First-principles data

[a fit to the RPA's screening (on r2SCAN's bands)] cubic RbTlCl2 (Fm-3m): screening parameter μ = 1.25 Å⁻¹
[a fit to the RPA's screening (on r2SCAN's bands)] CdSbS2Cl (Pnma): screening parameter μ = 1.26 Å⁻¹
[a fit to the RPA's screening (on r2SCAN's bands)] orthorhombic TlF (Pbcm): screening parameter μ = 1.15 Å⁻¹
[a fit to the RPA's screening (on r2SCAN's bands)] plumboselite (Pb3O2(SeO3)) (Cmc21): screening parameter μ = 1.26 Å⁻¹